Calculated properties

r²SCAN+rVV10 with HSE06 band edges gives the CrN(100)/Zn2SnO4(001) [spinel (100)] interface a valence offset (film less substrate) of 1.79 eV and a conduction offset (film less substrate) of 0.597 eV. r²SCAN+rVV10 with HSE06 band edges predicts that the AlF3(11-20)/Ca2SiO4(100) interface has a valence offset (film less substrate) of -4.14 eV and a conduction offset (film less substrate) of 0.678 eV. r²SCAN+rVV10 with HSE06 band edges predicts that the NaErS2(10-14)/Ga2AsP(001) [zincblende (100)] interface (remark: 4f levels left out) has a valence offset (film less substrate) of -1.97 eV and a conduction offset (film less substrate) of -0.591 eV. r²SCAN+rVV10 with HSE06 band edges gives Fm-3m PbSe(110) on Pm-3m LaAlO3(110) a valence offset (film less substrate) of 2.58 eV and a conduction offset (film less substrate) of -1.98 eV. r²SCAN+rVV10 with HSE06 band edges predicts that P41212 TeO2(101) on Pm-3m BaSnO3(100) has a valence offset (film less substrate) of 0.123 eV and a conduction offset (film less substrate) of 1.66 eV. r²SCAN+rVV10 with HSE06 band edges gives the cubic GeTe(111)/CaTiSiO5(100) interface a valence offset (film less substrate) of 4.17 eV and a conduction offset (film less substrate) of -0.282 eV. r²SCAN+rVV10 with HSE06 band edges gives the Si2CN4(100)/ZnSnAs2(110) interface a valence offset (film less substrate) of -1.68 eV and a conduction offset (film less substrate) of 3.45 eV. r²SCAN+rVV10 with HSE06 band edges gives the ZnO(0001)A/HfSe2(0001) interface a valence offset (film less substrate) of -2.06 eV and a conduction offset (film less substrate) of -0.539 eV. r²SCAN+rVV10 with HSE06 band edges predicts that the Sr2TiO4(110)/hexagonal CuI(11-20) interface has a valence offset (film less substrate) of -1.88 eV and a conduction offset (film less substrate) of -0.940 eV. r²SCAN+rVV10 with HSE06 band edges predicts that R-3m Ge4As2Te7(0001) on R-3m Bi2Te2Se(0001) has a valence offset (film less substrate) of 0.801 eV. r²SCAN+rVV10 with HSE06 band edges gives the Rb2HgO2(001)/CaS(100) interface, coincidence cell 2 a valence offset (film less substrate) of 0.304 eV and a conduction offset (film less substrate) of 0.302 eV. r²SCAN+rVV10 with HSE06 band edges gives the TiO2(101) (I4_1/amd)/HfS2(0001) interface a valence offset (film less substrate) of -1.58 eV and a conduction offset (film less substrate) of 0.163 eV. r²SCAN+rVV10 with HSE06 band edges gives Pm-3m SrTiO3(110) on Fm-3m PbTe(110) a valence offset (film less substrate) of -2.82 eV and a conduction offset (film less substrate) of 0.134 eV. r²SCAN+rVV10 with HSE06 band edges gives P21 HfZrO4(102) [ferroelectric hafnia (210)] on P21/c Mg3P2O8(011), fit 2 a valence offset (film less substrate) of 1.17 eV and a conduction offset (film less substrate) of -0.353 eV. r²SCAN+rVV10 with HSE06 band edges predicts that the NaH(100)/ZnO(10-10) interface has a valence offset (film less substrate) of -0.498 eV and a conduction offset (film less substrate) of 1.88 eV. r²SCAN+rVV10 with HSE06 band edges predicts that the YScO3(001)/Si(110) interface, coincidence cell 2 has a valence offset (film less substrate) of -3.02 eV and a conduction offset (film less substrate) of 2.17 eV.